Computed values

According to r2SCAN+rVV10 with HSE06 band edges, Te vacancy in ZnTe in P63mc (site 2b at 1/3 2/3 0.84) (remark: further charges may be stable) has a zero-phonon energy for hole capture at a centre of charge +1 of 1.27 eV, a Franck–Condon shift for hole capture at charge +1 of 0.85 eV, an average vibrational quantum for hole capture by a center of charge +1 of 12 meV, a lower limit on the Huang–Rhys factor for hole capture by a center of charge +1 of 74.1 and a classical barrier height Eb for nonradiative h⁺ capture at q = +1 of 0.05 eV.
At the r2SCAN with HSE06 band edges level, a N atom occupying an O lattice site in Ba₄RhSbO₈ in Cmmm (site 8o at 0.25 0 0.26) shows a N_unpaired (q = +1) of 2, a N_unpaired (q = 0) of 1 and a N_unpaired (q = -1) of 0.00.
According to DFT (r2SCAN), ZrRhSn(112̄1) surface in P6̄2m (a half-occupied layer of Rh termination above Sn) has a workfunction of 4.39 eV.
According to r2SCAN+U, Ba₂CoF₆ in I4/mmm has a formation energy per atom of -3.59 eV/atom.
According to DFT (r2SCAN), Ce₃Si₂S₈Br(201̄) surface in C2/c (S termination above S, S and S, from the bulk band edges) has a valence band maximum below the vacuum level of 5.63 eV.
According to DFT (r2SCAN), UAl₂(111) surface in Fd3̄m (3 Al termination above U and, on the other side, U termination above Al) has an average surface energy of 1.42 J m⁻² and a mean direction-averaged surface stress (tensile positive) of 1.5 N/m.
According to r2SCAN+rVV10 with HSE06 band edges, antisite Sb on the As sublattice in SbAsSe₃ in Pnma (in the growth that favours it most) (remark: further charges may be stable) has an E_f(q = 0, EF = E_VBM) of 0.11 eV.
According to hybrid DFT (HSE06), P on Si's site next to interstitial C in 4H-SiC in P63mc has a (3+/2+) defect level above the top of the valence band of 0.20 eV, a (3+/2+) defect level below the bottom of the conduction band of 2.94 eV, a (2+/+) defect level above the top of the valence band of 0.74 eV, a (2+/+) defect level below the bottom of the conduction band of 2.40 eV, a (+/0) defect level above the top of the valence band of 1.57 eV and a (+/0) defect level below the bottom of the conduction band of 1.57 eV.
At the DFT (r2SCAN) level, a dilute Ru solute in Ni2GeSi in P21/m (remark: it replaces Ni; with a chemical potential of -0.64 eV for the replaced atom) shows an enthalpy of solution from the pure element of -0.77 eV.
According to hybrid DFT (HSE06), a F atom occupying a Te lattice site in Ge₂TeSe in Pm has a (+/0) defect level above the top of the valence band of 0.20 eV and a (+/0) defect level below the bottom of the conduction band of 0.00 eV.
According to DFT (r2SCAN), Ga diffusing interstitially in corundum Al₂O₃ (q=+3) (remark: this method missed its lab check) has an energy barrier for migration in three dimensions of 2.74 eV.
According to DFT (r2SCAN), body-centered tetragonal Pa(100) surface (Pa termination above Pa) has a surface energy σ of 1.85 J m⁻².
At the r2SCAN with HSE06 band edges level, an O self-interstitial in h-YInO₃ (in the growth that favours it most) shows an E_f(q = +2, EF = E_VBM) of 1.18 eV, an E_f(q = +1, EF = E_VBM) of 1.61 eV, an E_f(q = 0, EF = E_VBM) of 2.54 eV, an E_f(q = -1, EF = E_VBM) of 4.68 eV and an E_f(q = -2, EF = E_VBM) of 6.87 eV.
According to DFT (r2SCAN), F diffusing interstitially in rock-salt TiC in Fm3̄m has a 3D migration energy barrier Em of 4.70 eV.
At the hybrid DFT (HSE06) level, a N atom occupying an O lattice site in cotunnite HfO₂ (site 4c at 0.48 0.25 0.84) (remark: further charges may be stable) shows a (3+/+) defect level above the top of the valence band of 1.52 eV, a (3+/+) defect level below the bottom of the conduction band of 3.46 eV, a (+/-) defect level above the top of the valence band of 1.80 eV and a (+/-) defect level below the bottom of the conduction band of 3.17 eV.
At the r2SCAN+U level, rutile NiF₂(100) surface in P4₂/mnm (F termination above Ni) shows an energy of occupied surface states above the valence band maximum of 0.40 eV, a depth of empty surface states below the conduction band minimum of 0.17 eV and an isotropic part of the surface stress tensor (positive for tension) of 0.9 N/m.
At the r2SCAN+rVV10 level, ZrSnSe3S in Pmn21 shows a layer exfoliation energy of 16.9 meV/Å², an exfoliation energy of 70 meV per atom and a work function difference ΔΦ between the two faces of the monolayer of 0.05 eV.
At the r2SCAN+rVV10 level, the (11-20) surface of MgCdTeSe in R3m (ending in MgCdTeSe over MgCdTeSe) shows an isotropic part of the surface stress tensor (positive for tension) of 0.3 N/m.
According to hybrid DFT (HSE06), Tutton salt Rb₂Mn(SO₄)₂·6H₂O(010) surface (O termination above H, from the bulk band edges) has a valence band maximum below the vacuum level of 6.30 eV.
According to DFT (r2SCAN), type-I clathrate Ba₄Au₃Si₂₀(110) surface (Si termination above 2 Si) has a workfunction of 4.40 eV.
At the r2SCAN with HSE06 band edges level, a Si atom occupying a Sb lattice site in Li₃SbO₄ in P2/c shows a (+/0) defect level above the top of the valence band of 1.31 eV, a (+/0) defect level below the bottom of the conduction band of 3.84 eV, a (0/-) defect level above the top of the valence band of 1.70 eV and a (0/-) defect level below the bottom of the conduction band of 3.45 eV.
According to DFT (r2SCAN), the (01-12) surface of ZrNb3C4 in R-3m (ending in half a plane of C over half a plane of Nb, half a plane of C and ZrNb) has an isotropic part of the surface stress tensor (positive for tension) of 0.9 N/m.
At the DFT (r2SCAN) level, a randomly mixed alloy of Ba₀.₄₈₆Ca₀.₅₁₄F₂ in Fm3̄m shows a mixing enthalpy of 54.8 meV per atom, an interaction parameter Ω of 0.659 eV per shared site, a mass density of 4.22 g/cm^3 and a relative volume deviation from Vegard's law of 0.9 %.
At the r2SCAN with HSE06 band edges level, antisite S on the Zn sublattice in MgZn₃S₄ in I4̄2m (site 4d at 0 0.5 0.25) (remark: further charges may be stable) shows a (2+/+) defect level above the top of the valence band of 0.34 eV, a (2+/+) defect level below the bottom of the conduction band of 3.28 eV, a (+/0) defect level above the top of the valence band of 0.78 eV, a (+/0) defect level below the bottom of the conduction band of 2.84 eV, a (0/-) defect level above the top of the valence band of 1.95 eV and a (0/-) defect level below the bottom of the conduction band of 1.67 eV.